crystal; system; functional; remark; result
gaseous trifluoroacetic acid (CF3COOH); C atom (bonded to 2 O and C), isolated, in vacuum; all-electron r2SCAN ΔSCF on r2SCAN+rVV10 geometries; -; XPS chemical shift of C 1s vs. C bonded to 4 H in CH4(g) 5.46 eV
hydroxylated (111)-oriented slab of bixbyite In2O3 with 3.4 bridged OH groups per nm²; "C atom (in C12H33HfN4; bonded to 3 H and N; C-N 1.48 Å) of reacted Hf(NEtMe)4 (turned into C12H33HfN4 (with H from the slab, on O)), at a coverage of 0.56/nm²"; HSE06 ΔSCF on r2SCAN+rVV10 geometries; "not checked against measurements; other products may be lower"; carbon 1s core-electron binding-energy shift relative to C bonded to 3 H and N in gaseous Hf(NEtMe)4, averaged over 4 such atoms -0.16 eV
clean Al(111) surface; "C atom (bonded to F and 2 C; one of 2 alike) of intact adsorbed hexafluorobutadiene, at a coverage of 0.91/nm²"; r2SCAN ΔSCF on r2SCAN+rVV10 geometries; "not checked against measurements; at best metastable, as a reacted form is lower"; "core-level C 1s binding-energy shift (relative to C bonded to 2 C and F in gaseous C4F6, after adding the adsorbate-free surface's work function) -3.82 eV; initial-state part of the C 1s shift (relative to C bonded to 2 C and F in gaseous C4F6, after adding the adsorbate-free surface's work function) -0.98 eV; final-state (screening) part of the C 1s shift (relative to C bonded to 2 C and F in gaseous C4F6, after adding the adsorbate-free surface's work function) -2.84 eV"
clean Ru(0001) surface; "C atom (in C7H9Ru; bonded to 3 H and C) of the adsorbed product of the step Ru(EtCp)2 → Ru(EtCp)* + EtCp*, at a coverage of 0.99/nm²"; RPBE ΔSCF on r2SCAN+rVV10 geometries; "not checked against measurements; the product may have lower forms"; core-level C 1s binding-energy shift (relative to C bonded to 3 H and C in gaseous Ru(EtCp)2, after adding the adsorbate-free surface's work function) -0.54 eV
bare Cu(100); "C atom (in C6H5CoO; bonded to H, 2 C and Co; one of 5 alike) of the adsorbed product of the step CoCp(CO)2 → Co(C5H5)(CO)* + CO*, coverage 0.99 per nm²"; PBEsol ΔSCF on r2SCAN+rVV10 geometries; "not checked against measurements; the product may have lower forms"; core-level C 1s binding-energy shift (relative to C bonded to H, 2 C and Co in gaseous CoCp(CO)2, after adding the adsorbate-free surface's work function) -1.65 eV
clean (101)-oriented anatase-type TiO2 surface; C atom (bonded to 3 H and C) of intact adsorbed EtCOOH, at a coverage of 0.86/nm²; PBEsol ΔSCF on r2SCAN+rVV10 geometries; not checked against measurements; C 1s chemical shift relative to C bonded to 3 H and C in gas-phase EtCOOH -0.50 eV
clean Ti(0001) surface; "C atom (in C5H7O; bonded to H and 2 C, and to Ti of the surface) of reacted acetylacetone (enol) (split into C5H7O (on Ti), O (on Ti) and H (on Ti)), at a coverage of 0.84/nm²"; PBEsol ΔSCF on r2SCAN+rVV10 geometries; "not checked against measurements; other products may be lower"; core-level C 1s binding-energy shift (relative to C bonded to H and 2 C in gaseous Hacac, after adding the adsorbate-free surface's work function) -1.68 eV
SiO2 on the polar faces of 4H-SiC; "C atom (bonded to 4 Si at 1.86 to 1.91 Å; 3.1 Å from the defect's centre; 3.8 Å into the 4H-SiC from the interface at the Si face (0001) of 4H-SiC) at a C vacancy (charge +2; 6.4 Å into the 4H-SiC from the interface at the Si face (0001) of 4H-SiC) in a stack"; r2SCAN ΔSCF on HSE06 geometries; "atoms' shifts narrowly missed their lab check; one small model of the interface"; ΔBE (C 1s, same atom, with defect minus without) 0.90 eV
gaseous butylamine (BuNH2); "C atom (bonded to 2 H and 2 C; C-C 1.52 to 1.53 Å), isolated, in vacuum"; all-electron r2SCAN ΔSCF on r2SCAN+rVV10 geometries; -; XPS chemical shift of C 1s vs. C bonded to 4 H in CH4(g) -0.46 eV
H-covered Si(100)-p(2×1) with all dimers doubly occupied (one H per dimer Si); "C atom (in C5H7NiO2; bonded to O and 2 C; one of 2 alike) of the adsorbed product of the step Si-H* + Ni(acac)2 → Si-Ni(acac)* + Hacac, at a coverage of 0.85/nm²"; r2SCAN ΔSCF on r2SCAN+rVV10 geometries; "not checked against measurements; the product may have lower forms; less sure, as electrons probably drifted into a level that the hole pulls down"; "core-level C 1s binding-energy shift (relative to C bonded to O and 2 C in gaseous Ni(acac)2) -1.13 eV; final-state (screening) part of the C 1s shift (relative to C bonded to O and 2 C in gaseous Ni(acac)2) -1.47 eV"
W(110)-(2×1) with 0.5 ML of O in threefold hollow sites; "C atom (in C2H5; bonded to 3 H and C) of the adsorbed product of the step ZnEt2 → ZnEt* + Et*, at a coverage of 0.88/nm²"; RPBE ΔSCF on r2SCAN+rVV10 geometries; "not checked against measurements; the product may have lower forms"; ΔBE (C 1s, adsorbate-free surface WF added) vs. C bonded to 3 H and C in DEZn gas -1.26 eV
AlN(10-10) with one NH2 adsorbed at each top-layer Al site and one H at each top-layer N site; "C atom (in C2H3O2, which has no bond to the surface; bonded to 2 O and C) of reacted acetic acid (split into C2H3O2 (with no bond to the surface) and H (on N)), at a coverage of 1.08/nm²"; HSE06 ΔSCF on r2SCAN+rVV10 geometries; "not checked against measurements; other products may be lower"; chemical shift ΔEb of the carbon 1s binding energy relative to carbon bonded to 2 oxygen atoms and to carbon in AcOH vapour -3.23 eV